DFT results

Calculations on the (11-20) surface of LiPd (P-6m2) (5.5 Å film) with DFT-PBE (remark: doubtful) yield a density of states within about 0.2 eV of the Fermi level of 0.381 states/eV per atom.
With DFT-PBE, we obtain for the (11-20) surface of ZrSiC2 (R3m) (8.3 Å film) a theoretical smallest direct gap of 0.825 eV.
Calculations on ordered Ga0.8Al0.2As (Imm2, No. 44) with HSE06@PBE yield a theoretical band gap of 1.4 eV. In experiments on Ga0.8Al0.2As (alloy, F-43m), the band gap is 1.7 eV (film, host layers of quantum well solar cell).
With DFT-PBEsol, we obtain for Ga substituting for Mg in wurtzite MgO (P63mc) (1 in 18) a lattice constant a of 3.296 Å, a lattice constant c of 5.089 Å, a mean distance from the doped site to its 4 nearest neighbours of 1.911 Å and a change in volume per atom of 1.179 %.